With scalar-relativistic Hartree-Fock, we obtain for an isolated neutral Nb–W atom pair (lowest-lying state found, central collision (b = 0), energy in the centre-of-mass frame) (remark: not checked against measurements; lacks spin-orbit coupling, which matters here) an internuclear separation at closest approach for E = 3 eV of 1.917 angstrom, an internuclear separation at closest approach for E = 10 eV of 1.632 angstrom, an internuclear separation at closest approach for E = 30 eV of 1.403 angstrom and an internuclear separation at closest approach for E = 100 eV of 1.160 angstrom.